Calculations on the etch step (*Si)2(*SiH)Si(NH2) + HF(g) → (*Si)2SiF(NH2) + *SiH2 (HF breaking the Si-Si dimer bond) on dimerized Si(100)-(2×1) with one NH<sub>2</sub> at the same end of every dimer in the row and one H at the opposite end (1.18 nm² surface cell) with transition-state theory on rev-vdW-DF2//r²SCAN+rVV10 (remark: r2SCAN+rVV10 missed its lab check on barriers; a higher saddle may lie on the way) yield a log₁₀[r(1 Torr, 250 °C)/s⁻¹] for reaction from the gas phase (r per free site) of -3.9, a log₁₀[r(1 Torr, 600 °C)/s⁻¹] for reaction from the gas phase (r per free site) of -0.9, a base-10 logarithm of the first-order rate constant in s⁻¹ for reaction of the adsorbed reactant at 25 °C of -11.4, a base-10 logarithm of the first-order rate constant in s⁻¹ for reaction of the adsorbed reactant at 250 °C of -0.6 and a base-10 logarithm of the first-order rate constant in s⁻¹ for reaction of the adsorbed reactant at 600 °C of 5.2.